{"formula": "anatase TiO2", "sg": "I41/amd", "xc": "GFN1-xTB (tight binding)", "energy relative to the Pbcn structure [meV/atom]": 108.7}
{"formula": "tetragonal GeO2", "case": "Pnnm starting model", "xc": "DFT-PBE", "energy relative to the Pbcn structure [meV/atom]": -37.10}
{"formula": "akimotoite (MgSiO3)", "xc": "DFT (LDA)", "remark": "doubtful", "energy relative to the Pbcn structure [meV/atom]": 28.86}